formula	case	method	remark	result
a shorted capacitor of polar (Pca21) ZrO2 (001) between Mo(110) electrodes	8 cation planes thick, bcc Mo strained to fit the film, abrupt single-domain model, polarization counted from cubic fluorite, with 1/2 N added for each outermost cation at its top interface, at the bottom electrode	RPBE on r2SCAN+rVV10 geometries	the same calculation in r2SCAN+rVV10 missed its lab check; includes any change in the interface's bonding	ferroelectric modulation of the electron barrier height (polarisation away from minus towards the electrode) -0.08 eV
CuAu-I ordered In₀.₅Ga₀.₅As	As vacancy defect adjacent to a Zn atom occupying a Ga lattice site, In and Ga in alternate (001) planes (the real alloy is mostly random), charge +2, atom: In with 3 As at 2.57 to 2.58 Å, 3.1 Å from the defect	r2SCAN ΔSCF	such values missed their lab check, which had only other elements; one k-point can split like atoms by about 0.3 eV; less sure, as charge may have moved towards the hole	In 3d core-electron binding energy shift (ΔCEBE) relative to the pristine lattice 0.98 eV; final-state contribution to the In 3d core-level shift relative to the perfect crystal -0.02 eV